compound, case, method, remark, isotropic component of the ¹⁷⁷Hf hyperfine tensor [MHz], ¹⁷⁷Hf dipolar HFC A_dip (A∥ = A_iso + 2A_dip) [MHz]
monoclinic hafnium oxide, "Hᵢ-Ba_Hf complex, charge 0, spin 1/2, about C1 symmetry, nucleus: Hf with 7 O at 2.00 to 2.77 Å, 2.77 Å from the atom with the most spin", r²SCAN on HSE06 geometries, this charge is never the stable one; the isotropic part lacks core polarization, -14.1, 0.29